Calculated properties

formula & symmetry & functional & remark & SrPbTi$_2$O$_6$–SrPbZr$_2$O$_6$ mixing energy (P4mm endmembers as reference) [meV atom⁻¹] \\
\hline
SrPbZrTiO6 & Pmm2 & DFT-PBE & doubtful: the cell and its end members may not have kept one structure & -0.916 \\